Calculated properties

At the RPBE//rev-vdW-DF2 level, the reaction SiH3N(CH3)2* → N(CH3)2* + SiH3* on Ni-terminated δ-Ni2Si(100) (axes b < a < c) precovered with 13.4 Si per nm² (supercell area of 1.05 nm²) (remark: the surface itself rearranges; the reactant is unbound in this method, so this means little) shows an activation barrier from the adsorbed reactant of 0.51 eV.
According to optB88-vdW//rev-vdW-DF2, AlH3(N(CH3)3)* → AlH3* + N(CH3)3* on the Al-terminated NiAl(100) surface (remark: the same calculation in rev-vdW-DF2 missed its lab check) has an activation barrier from the adsorbed reactant of 1.02 eV and an energy of the transition state relative to the gas-phase reactant of -1.73 eV.
At the RPBE//rev-vdW-DF2 level, the reaction Rh(hfac)(CO)2* → Rh(CF3C(O)CC(CF3)O)(CO)2* + H* on Rh(111) precovered with 4.5 C2H5 per nm² (1.57 nm² cell, hfac: hexafluoroacetylacetonate) (remark: the barrier may be too high, as the path starts above the reactants' lowest state; the reactant is unbound in this method, so this means little) shows an activation barrier from the adsorbed reactant of 2.58 eV.
At the RPBE//rev-vdW-DF2 level, the reaction Cu(hfac)(vtms)* → Cu(CF3C(O)CC(CF3)O)(vtms)* + H* on Al-terminated θ-CuAl2(001) precovered with 13.7 H per nm² (1.83 nm² cell, hfac: hexafluoroacetylacetonate, vtms: vinyltrimethylsilane, SiC5H12) (remark: the surface itself rearranges; the layer rearranges into a higher form than its reference, and a lower one may exist; it may split as it lands; the barrier may be far too high, as the path may not begin at the reactant's lowest pose; may include a further rebuilding of the surface) shows an activation barrier from the adsorbed reactant of 3.48 eV.
According to optB88-vdW//rev-vdW-DF2, SiHCl3* → SiHCl2* + Cl* on I-precovered, Si-terminated tetragonal MoSi2(112) (5.6 I/nm²) (supercell area of 1.24 nm²) (remark: the same calculation in rev-vdW-DF2 missed its lab check on clean surfaces' barriers; the surface itself rearranges; the barrier may be too high, as the path starts above the reactants' lowest state; the layer rearranges into a higher form than its reference, and a lower one may exist; the search may have missed a lower arrangement of the layer) has an activation barrier from the adsorbed reactant of 1.72 eV.
According to RPBE//rev-vdW-DF2, the reaction CH3CH(CH3)OH* → CH3C(CH3)OH* + H* on Ru(0001) precovered with 1.9 (Cp) per nm² (1.59 nm² cell) (remark: the reactant is unbound in this method, so this means little) has an activation barrier from the adsorbed reactant of 1.33 eV.
At the r2SCAN+rVV10//rev-vdW-DF2 level, the reaction Ni(tmeda)* → Ni* + tmeda* on Si-terminated NiSi2(111) precovered with 5.2 Cl per nm² (1.15 nm² cell, tmeda: tetramethylethylenediamine) (remark: the same calculation in rev-vdW-DF2 missed its lab check on clean surfaces' barriers) shows an activation barrier from the adsorbed reactant of 0.90 eV, a reverse activation barrier from the separately adsorbed products of 0.86 eV and an energy of the transition state less that on the clean surface, both relative to the gas of 0.33 eV.
According to r2SCAN+rVV10//rev-vdW-DF2, the reaction Mo(NH)(PF3)3* → Mo(NH)(PF3)2* + PF3* on Mo/N-terminated β-Mo2N(001) (remark: the same calculation in rev-vdW-DF2 missed its lab check; only an estimate, as no saddle converged; the top lies below the separated reactants or products) has an activation barrier from the adsorbed reactant of -0.09 eV.